DFT (r2SCAN) predicts that the (010) surface plane of orthorhombic RbNa2AuO2 (space group #58) (film thickness 10.1 Å) has a surface energy of 0.50 J/m².
PET-OMat-S (machine-learned potential) gives the (10-10) surface plane of hexagonal Fe3As (space group #194) (film thickness 13.0 Å) a surface energy of 0.95 J/m².
DFT-PBEsol gives the (11-20) surface of CdHg3Te4 (space group R3m) (4.6 Å film) a surface energy of 0.16 J/m².
hybrid DFT (HSE06) gives the (001) surface plane of monoclinic Ti2TaW2Mo4 (space group #12) (film thickness 20.1 Å) (remark: doubtful: it includes the strain energy of another functional's geometry) a surface energy of 2.80 J/m².
DFT (r2SCAN) gives the (10-10) surface plane of trigonal AuCuSn2 (space group #164) (film thickness 3.7 Å) a surface energy of 0.60 J/m².
DFT (r2SCAN) gives the (110) surface of NbW2Si6 (space group I4/mmm) (9.1 Å film) a surface energy of 2.30 J/m².
DFT-PBEsol predicts that the (100) surface plane of monoclinic RuCoNi (space group #12) (film thickness 5.2 Å) has a surface energy of 2.78 J/m².
HISS predicts that the (100) surface plane of tetragonal SrPdMnGe2 (space group #119) (film thickness 8.5 Å) (remark: doubtful: it includes the strain energy of another functional's geometry) has a surface energy of 1.14 J/m².
DFT-PBEsol predicts that the (101) surface plane of tetragonal Cs2SeF4Cl2 (space group #87) (film thickness 11.6 Å) has a surface energy of 0.08 J/m².
hybrid DFT (HSE06) gives the (110) surface of Mg3BN3 (space group P4/mmm) (4.4 Å film) a surface energy of 0.77 J/m².
MACE-MPA-0 (machine-learned potential) predicts that the (100) surface plane of tetragonal Mg2SnSiAs4 (space group #82) (film thickness 15.0 Å) has a surface energy of 0.72 J/m².
hybrid DFT (HSE06) predicts that the (11-20) surface of YHfN2 (space group R-3m) (6.5 Å film) (remark: doubtful: it includes the strain energy of another functional's geometry) has a surface energy of 2.60 J/m².
r2SCAN+rVV10 predicts that the (100) surface plane of tetragonal MgInAl (space group #129) (film thickness 6.2 Å) has a surface energy of 0.72 J/m².
MACE-MPA-0 (machine-learned potential) gives the (11-20) surface plane of rhombohedral YAgAl4Ge2 (space group #166) (film thickness 6.3 Å) a surface energy of 0.85 J/m².
WC gives the (110) surface plane of tetragonal Mg2Rh (space group #139) (film thickness 6.7 Å) (remark: doubtful: it includes the strain energy of another functional's geometry) a surface energy of 1.43 J/m².
DFT (r2SCAN) predicts that the (100) surface of CrAl (space group P4/nmm) (11.9 Å film) has a surface energy of 2.73 J/m².